Calculated properties

At the r2SCAN level, Rb₃AmO₄ [P2/c] shows an electron effective mass of 5.30 electron masses.
At the r2SCAN level, RbAuF₂ [P6₃/mmc] shows an electron effective mass of 1.10 electron masses.
At the r2SCAN+rVV10 level, Tl₂PbUSe₄ [P2/m] shows an electron effective mass of 1.60 electron masses.
According to r2SCAN+rVV10, KSeH [P21/m] has an electron effective mass of 0.38 electron masses.
According to r2SCAN, K₄UPu₃O₁₂ [Immm] has an electron effective mass of 2.70 electron masses.
According to r2SCAN, Li₃CeS₃ [R-3] has an electron effective mass of 45.00 electron masses.
At the r2SCAN+U+rVV10 level, RbAgMnCl₅ [C2/c] shows an electron effective mass of 1.30 electron masses.
According to r2SCAN, AmB₄O₈ [C2/c] has an electron effective mass of 15.00 electron masses.
At the r2SCAN level, BaB₂S₄ [P2₁/c] shows an electron effective mass of 1.10 electron masses.
At the r2SCAN level, Rb₃Tl₃PtO₈ [R-3m] shows an electron effective mass of 0.54 electron masses.
According to r2SCAN+rVV10, Tl₂HgNpI₆ [R3] has an electron effective mass of 15.00 electron masses.
According to r2SCAN, Rb3CoRh2Se6 [C2/m] has an electron effective mass of 0.41 electron masses.